Simulation summary

When Ba$_2$CoOsO$_6$ (P4/mmm) (P4/mmm order with 33% unlike pairs) is calculated with PBEsol+SOC, the mean density of states in a window of roughly ±0.4 eV centred on E$_F$ is 0.600 states/eV per atom, the maximum site-projected spin moment is 2.261 μB, the largest orbital moment magnitude on any atom is 0.092 μB and the total energy with respect to the Fm$\bar{3}$m-ordered phase is 33.45 meV atom⁻¹.